- tetragonal SnPbTi₂O₆ in I4mm, No. 107: hybrid DFT (HSE06) (remark: doubtful: it includes the strain energy of another functional's geometry) energy of mixing from PbTiO3 and SnTiO3 in the P4mm structure -4.112 meV/atom